DFT results

1. Sc3B4O (space group R-3m), spin-orbit: if heavy: phonons alone in r²SCAN, at 300 K phonon-limited electrical resistivity at 300 K 18.90 μΩ cm, electronic mean free path ℓ at T = 300 K from r²SCAN, with any spin–orbit coupling correction included 11.1 nm
2. Pd3Te4 (space group R-3m, No. 166), spin-orbit: if heavy: the Boltzmann equation for a metal (on r²SCAN's electron-phonon coupling, with PBEsol's spin-orbit correction) phonon-limited electrical resistivity at 300 K 24.27 μΩ cm, phonon-limited resistivity at 300 K along the most conductive direction (r2SCAN, with any spin-orbit correction) 19.73 μΩ cm, resistivity anisotropy ρ_max/ρ_min (r2SCAN, with any spin-orbit correction) 2.28, electronic mean free path ℓ at T = 300 K from r²SCAN, with any spin–orbit coupling correction included 7.2 nm, Drude momentum relaxation time of electrons at 300 K in r2SCAN, with any spin-orbit coupling correction included 9.3 fs, line resistivity at 8 nm linewidth and 300 K (square cross-section, r2SCAN with any spin-orbit coupling correction) 35.1 μΩ cm
3. MnPd7 (space group P-6m2): phonons alone in PBEsol, with the spins held in order, at 300 K phonon-limited electrical resistivity at 300 K 12.87 μΩ cm, phonon-limited electron mean free path at 300 K 14.2 nm
4. Co4Fe3Si (space group Im-3m, No. 229): phonons alone in PBEsol, with the spins held in order, at 300 K phonon-limited electrical resistivity at 300 K 9.48 μΩ cm, phonon-limited electron mean free path at 300 K 16.9 nm
5. ZnCuMg (space group Imma, No. 74), spin-orbit: if heavy: phonons alone in r²SCAN, at 300 K phonon-limited electrical resistivity at 300 K 5.17 μΩ cm, electronic mean free path ℓ at T = 300 K from r²SCAN, with any spin–orbit coupling correction included 26.1 nm
6. Zr3Sc5LiN9 (space group Imm2, No. 44), spin-orbit: if heavy: phonons alone in r²SCAN, at 300 K phonon-limited electrical resistivity at 300 K 20.07 μΩ cm, electronic mean free path ℓ at T = 300 K from r²SCAN, with any spin–orbit coupling correction included 16.7 nm
7. Sc5Sb4Se (space group I4/m, No. 87), spin-orbit: if heavy: the Boltzmann equation for a metal (on r²SCAN's electron-phonon coupling, with PBEsol's spin-orbit correction) phonon-limited electrical resistivity at 300 K 22.50 μΩ cm, phonon-limited resistivity at 300 K along the most conductive direction (r2SCAN, with any spin-orbit correction) 22.08 μΩ cm, resistivity anisotropy ρ_max/ρ_min (r2SCAN, with any spin-orbit correction) 1.06, electronic mean free path ℓ at T = 300 K from r²SCAN, with any spin–orbit coupling correction included 13.6 nm, Drude momentum relaxation time of electrons at 300 K in r2SCAN, with any spin-orbit coupling correction included 22.1 fs, line resistivity at 8 nm linewidth and 300 K (square cross-section, r2SCAN with any spin-orbit coupling correction) 43.8 μΩ cm
8. Ti2B2C (space group R-3m), spin-orbit: if heavy: phonons alone in r²SCAN, at 300 K phonon-limited electrical resistivity at 300 K 6.62 μΩ cm, electronic mean free path ℓ at T = 300 K from r²SCAN, with any spin–orbit coupling correction included 39.8 nm
9. ScTiN2 (space group I41/amd), spin-orbit: if heavy: phonons alone in r²SCAN, at 300 K phonon-limited electrical resistivity at 300 K 23.23 μΩ cm, electronic mean free path ℓ at T = 300 K from r²SCAN, with any spin–orbit coupling correction included 4.8 nm
10. BaAg4Cd (space group P-6m2), spin-orbit: if heavy: phonons alone in r²SCAN, at 300 K phonon-limited electrical resistivity at 300 K 14.03 μΩ cm, electronic mean free path ℓ at T = 300 K from r²SCAN, with any spin–orbit coupling correction included 11.0 nm
11. Ti3BeB5 (space group R32), spin-orbit: if heavy: phonons alone in r²SCAN, at 300 K phonon-limited electrical resistivity at 300 K 6.76 μΩ cm, electronic mean free path ℓ at T = 300 K from r²SCAN, with any spin–orbit coupling correction included 18.8 nm
12. Rh2NiY3 (space group P-3m1, No. 164), spin-orbit: if heavy: phonons alone in r²SCAN, at 300 K phonon-limited electrical resistivity at 300 K 8.14 μΩ cm, electronic mean free path ℓ at T = 300 K from r²SCAN, with any spin–orbit coupling correction included 15.6 nm
13. Au2Pd7Y3 (space group P4/mmm, No. 123), spin-orbit: if heavy: the Boltzmann equation for a metal (on r²SCAN's electron-phonon coupling, with PBEsol's spin-orbit correction) phonon-limited electrical resistivity at 300 K 9.45 μΩ cm, phonon-limited resistivity at 300 K along the most conductive direction (r2SCAN, with any spin-orbit correction) 8.57 μΩ cm, resistivity anisotropy ρ_max/ρ_min (r2SCAN, with any spin-orbit correction) 1.39, electronic mean free path ℓ at T = 300 K from r²SCAN, with any spin–orbit coupling correction included 34.6 nm, Drude momentum relaxation time of electrons at 300 K in r2SCAN, with any spin-orbit coupling correction included 43.2 fs, line resistivity at 8 nm linewidth and 300 K (square cross-section, r2SCAN with any spin-orbit coupling correction) 27.4 μΩ cm
14. Na3Be3GeAs2 (space group P-62m), spin-orbit: if heavy: phonons alone in r²SCAN, at 300 K phonon-limited electrical resistivity at 300 K 55.63 μΩ cm, electronic mean free path ℓ at T = 300 K from r²SCAN, with any spin–orbit coupling correction included 5.5 nm
15. BeAl4 (space group I4/m), spin-orbit: if heavy: phonons alone in r²SCAN, at 300 K phonon-limited electrical resistivity at 300 K 3.55 μΩ cm, electronic mean free path ℓ at T = 300 K from r²SCAN, with any spin–orbit coupling correction included 16.0 nm
16. IrTa (space group Cmcm, No. 63), spin-orbit: if heavy: the Boltzmann equation for a metal (on r²SCAN's electron-phonon coupling, with PBEsol's spin-orbit correction) phonon-limited electrical resistivity at 300 K 39.67 μΩ cm, phonon-limited resistivity at 300 K along the most conductive direction (r2SCAN, with any spin-orbit correction) 24.00 μΩ cm, resistivity anisotropy ρ_max/ρ_min (r2SCAN, with any spin-orbit correction) 4.53, electronic mean free path ℓ at T = 300 K from r²SCAN, with any spin–orbit coupling correction included 6.1 nm, Drude momentum relaxation time of electrons at 300 K in r2SCAN, with any spin-orbit coupling correction included 9.0 fs, line resistivity at 8 nm linewidth and 300 K (square cross-section, r2SCAN with any spin-orbit coupling correction) 34.4 μΩ cm
17. rock-salt TaC (space group Fm-3m), spin-orbit: if heavy: the Boltzmann equation for a metal (on r²SCAN's electron-phonon coupling, with PBEsol's spin-orbit correction) phonon-limited electrical resistivity at 300 K 19.99 μΩ cm, phonon-limited resistivity at 300 K along the most conductive direction (r2SCAN, with any spin-orbit correction) 19.99 μΩ cm, resistivity anisotropy ρ_max/ρ_min (r2SCAN, with any spin-orbit correction) 1.00, electronic mean free path ℓ at T = 300 K from r²SCAN, with any spin–orbit coupling correction included 3.6 nm, Drude momentum relaxation time of electrons at 300 K in r2SCAN, with any spin-orbit coupling correction included 3.5 fs, line resistivity at 8 nm linewidth and 300 K (square cross-section, r2SCAN with any spin-orbit coupling correction) 24.6 μΩ cm [expt.: resistivity 30 μΩ cm (fcc, pyrolytic deposit)]
18. ZrNbAl6 (space group P4/mmm), spin-orbit: if heavy: phonons alone in r²SCAN, at 300 K phonon-limited electrical resistivity at 300 K 17.80 μΩ cm, electronic mean free path ℓ at T = 300 K from r²SCAN, with any spin–orbit coupling correction included 17.5 nm
19. rock-salt zirconium(IV) carbide (space group Fm-3m, No. 225), spin-orbit: if heavy: phonons alone in r²SCAN, at 300 K phonon-limited electrical resistivity at 300 K 18.22 μΩ cm, electronic mean free path ℓ at T = 300 K from r²SCAN, with any spin–orbit coupling correction included 20.5 nm [expt.: resistivity 63 μΩ cm (298 K)]
20. Cu4ZnAl (space group Amm2), spin-orbit: if heavy: phonons alone in r²SCAN, at 300 K phonon-limited electrical resistivity at 300 K 4.25 μΩ cm, electronic mean free path ℓ at T = 300 K from r²SCAN, with any spin–orbit coupling correction included 20.1 nm
21. Ni4Co (space group I4/m, No. 87): phonons alone in PBEsol, with the spins held in order, at 300 K phonon-limited electrical resistivity at 300 K 1.91 μΩ cm, phonon-limited electron mean free path at 300 K 73.5 nm
22. Mg2BeB3CN (space group P3m1), spin-orbit: if heavy: phonons alone in r²SCAN, at 300 K phonon-limited electrical resistivity at 300 K 38.21 μΩ cm, electronic mean free path ℓ at T = 300 K from r²SCAN, with any spin–orbit coupling correction included 8.7 nm
23. Be2LaN2 (space group P4/mbm, No. 127), spin-orbit: if heavy: phonons alone in r²SCAN, at 300 K phonon-limited electrical resistivity at 300 K 51.99 μΩ cm, electronic mean free path ℓ at T = 300 K from r²SCAN, with any spin–orbit coupling correction included 3.4 nm
24. Co2Fe (space group P-3m1, No. 164): phonons alone in PBEsol, with the spins held in order, at 300 K phonon-limited electrical resistivity at 300 K 3.14 μΩ cm, phonon-limited electron mean free path at 300 K 48.7 nm